## one adsorbed Cu atom at a B-type step (triangular, {111}-like step face) on Cu(111)
RPBE results
energy change on moving from the terrace to the foot of the step: -0.507 eV

## cyclo[CH$_{2}$CH$_{2}$CH$_{2}$CHCH]* → cyclo[CH$_{2}$CH$_{2}$CHCHCH]* + H* on the Al-terminated (110) surface of Al$_{3}$Ti
optB88-vdW//rev-vdW-DF2 results
remark: the same calculation in rev-vdW-DF2 missed its lab check
activation barrier relative to the adsorbed reactant: 1.12 eV
E$_{TS}$ − E(gas-phase reactant): 0.54 eV

## Σ13 (510)[001] symmetric tilt grain boundary in bcc Nb
r2SCAN meta-GGA results
remark: this method missed its lab check
grain boundary energy per unit area: 1.105 J/m^2
areal excess volume: 0.14 angstrom

## symmetrical tilt grain boundary (10$\bar{1}$5)[1$\bar{2}$10] in hcp hafnium
DFT (PBEsol) results
remark: not checked against measurements; may depend on the cell's size
ideal work of separation: 3.20 J/m^2

## A15 Mo$_{3}$Si
optB88-vdW//rev-vdW-DF2 results
remark: not checked against measurements
Gibbs free energy of formation at 200 °C (harmonic approximation): -0.246 eV/atom
Gibbs free energy of formation at 300 °C (harmonic approximation): -0.245 eV/atom
Gibbs free energy of formation at 400 °C (harmonic approximation): -0.245 eV/atom

## gaseous TaOCl3⁺, doublet, cation of: trichlorooxotantalum
ωB97X-D3(BJ) results
lowest integrated spin density on a single Cl atom (Hirshfeld partitioning): 0.01
highest Hirshfeld spin population among the chlorine atoms: 0.07

## Zn+Ti co-substituted AlN in the zinc blende structure (cation site fractions: Zn 4.17%, Ti 4.17%), σ = 0, single SQS configuration, Al$_{44}$Zn$_{2}$Ti$_{2}$N$_{48}$
DFT (PBEsol) results
remark: not checked against measurements
lattice constant a: 4.393 angstrom

## SiCl$_{2}$CH$_{2}$CHCH$_{2}$ adsorbed at the (011) face of IrSi with Si termination (axis convention b < a < c)
rev-vdW-DF2 results
remark: some starts fell apart, so it may be short-lived
nearest surface Si distance from adsorbate C: 1.96 angstrom
nearest surface Ir distance from adsorbate Si: 2.30 angstrom
nearest surface Si distance from adsorbate Cl: 2.41 angstrom
longest C–C bond in the adsorbed species: 1.58 angstrom
C–Si bond length in the adsorbate: 1.89 angstrom
longest intra-adsorbate Si-Cl bond length: 2.28 angstrom

## Al(N(CH$_{3}$)$_{2}$)3 → Al(N(CH$_{3}$)$_{2}$)2 + N(CH$_{3}$)$_{2}$ (all species adsorbed, IrAl(110), Al/Ir termination)
optB88-vdW//rev-vdW-DF2 results
remark: this method puts whole depositions too far uphill
ΔE of reaction with adsorbates at infinite separation: -0.03 eV

## a-In–Ga–Zn–O with cation ratio In:Ga:Zn = 1:3:2, In atom (neighbours O at 2.18, 2.24 and 2.29 Å; H at 1.86 Å; nearest metal Zn at 2.68 Å; 1.86 Å from the defect) at an O vacancy holding one H (charge -1; as H on metal; the missing O was bonded to 2 In, 1 Ga and 1 Zn; nearest metals In at 2.0 Å, In at 2.2 Å, Ga at 2.2 Å, Zn at 2.3 Å and Ga at 3.5 Å)
r2SCAN meta-GGA results
remark: such values missed their lab check, which had only other elements; a learned potential made the glass; metals trap two of the electrons, and in HSE06 such forms are almost never as stable as charge +1
quadrupole coupling constant C_Q of ¹¹⁵In: 197 MHz
η$_{Q}$: 0.70

## surface dissociation step NHNH(ad) → 2 NH(ad) on ruthenium(0001)
r2SCAN+rVV10//rev-vdW-DF2 results
remark: the same calculation in rev-vdW-DF2 missed its lab check
activation barrier relative to the adsorbed reactant: 0.75 eV
E$_{TS}$ − E(gas-phase reactant): -2.12 eV

## interstitial C near the interface of SiO$_{2}$ with the ±c faces of 4H-SiC, interface 1 of 4H-SiC(0001) (Si face) with SiO$_{2}$, 4.2 Å into the 4H-SiC, 1 C + 2 Si neighbours bonded for q = +2, 1 C + 3 Si for q = -2
HSE06 hybrid DFT results
remark: one site in one model; this method missed its lab check
C$\bar{1}$3 A$_{iso}$ for the atom with the most unpaired spin in the +1 charge state: 50.1 MHz

## gaseous SnCl3Br⁺, doublet, cation of: bromotrichlorotin
ωB97X-D3(BJ) results
highest Hirshfeld spin population among the chlorine atoms: 0.34
integrated spin density on the Br atom (Hirshfeld partitioning): 0.66

## self-trapped holes (a peroxide at charge +2) in amorphous In-Ga-Zn oxide (In:Ga:Zn = 3:1:1), on atoms within a few Å of an O site at the top of the valence band, originally bonded to Zn at 1.98 Å, Ga at 2.01 Å, In at 2.14 Å, In at 2.27 Å, Fermi level at the conduction band minimum, against the perfect film
HSE06 hybrid DFT results
remark: a learned potential made the glass; not checked against measurements, and a related check on crystals missed; a single hole may be bound too weakly; one site in one model
E$_{f}$ (q = +1): 1.71 eV

## acetic acid adsorbed on β-Si3N4(0001) with 6.0 F and 6.0 NH per nm², coverage 0.67 per nm², intact
RPA@PBEsol//r2SCAN+rVV10 results
remark: not checked against measurements
E$_{slab}$+ads − E$_{slab}$ − E$_{ads}$,free: -0.51 eV

## parallel bilayer of H-MoTe2 with its upper layer shifted 5/12 of the cell's long diagonal from AbA AbA stacking, sites lettered from the bottom, anions in capitals, AbA BcB is at 1/3
r2SCAN+rVV10 results
remark: not checked against measurements
relative energy with respect to AbA BcB stacking: 10.49 meV per unit cell
interlayer spacing d (between the facing atomic planes): 3.645 angstrom
potential step ΔV (upper minus lower vacuum): -33.2 mV